DFT (LDA) predicts that CrV4 (R-3m, rhombohedral) ([11-20], [0001] shear strain component = +0.75%) has a density of states within about 0.2 eV of the Fermi level of 1.394 states/eV per atom. HSE12 predicts that LaPtSbO6 (P312) has a calculated band gap of 4.68 eV. PET-OMat-S (machine-learned potential) predicts that PbCuTi2 (P4/mmm, tetragonal) has a volume of 17.4 Å³ per atom. DFT-r2SCAN gives CuNa2SbS4 (I-42m, tetragonal) a lowest optical phonon at the zone centre (negative if imaginary) of 72.93 cm⁻¹. DFT-PBEsol predicts that InTi3N (Pm-3m, cubic) has a volume of 14.3 Å³ per atom. DFT-PBEsol predicts that In3ZrHf5Mg3 (P-1, triclinic) has a density of states within about 0.4 eV of the Fermi level of 0.819 states/eV per atom, a highest zone-centre vibration of the computed cell of 273.4 cm⁻¹ and an energy of mixing from MgZr2In and MgHf2In in the P4/mmm structure of -1.006 meV/atom. MACE-MPA-0 (machine-learned potential) predicts that W7Mo2 (P-3m1, trigonal) has an elastic constant C44 of 154.7 GPa, a Poisson's ratio (Hill average) of 0.320, a longitudinal speed of sound in a polycrystal of 5.646 km/s, a transverse speed of sound in a polycrystal of 2.902 km/s and an elastic Debye temperature of 384.4 K. GFN1-xTB (tight binding) predicts that Al4GaP5 (I-4m2, tetragonal) has a lowest optical phonon at the zone centre (negative if imaginary) of 80.00 cm⁻¹.